Computed values

CoNiBe2 (space group Fm-3m)
functional: r2SCAN
energy of formation: -0.35 eV/atom